1. Mg3V2O8 [R-3m, #166]: r2SCAN density 3.53 g/cm³, energy above competing phases 19 meV/atom, cohesive energy 5.68 eV/atom [observed: Mg3V2O8 (orthorhombic, Cmce): density = 3.473 g/cm³ (calculated crystallographic density)]
2. SrPdF6 [R-3m]: HSE06 theoretical band gap 4.2 eV
3. Na2FeAuAs2 [P-4m2, #115]: r2SCAN magnetic moment 0.0 μB/atom
4. Cs2CaTiSe4 [Fddd, #70]: PBE formation energy -1.4 eV/atom
5. CsTlO2 [Pbca, #61]: r2SCAN+rVV10 density 7.32 g/cm³, energy above competing phases 7 meV/atom, cohesive energy 3.35 eV/atom
6. Cr2BS4 [Fd-3m, #227]: PBE theoretical band gap 0.0 eV
7. Ba2Zn2Pt2F3 [P4/nmm, #129]: r2SCAN shear modulus 26 GPa, Young's modulus 69 GPa
8. NaMgP [P4/nmm]: HSE06 theoretical band gap 2.4 eV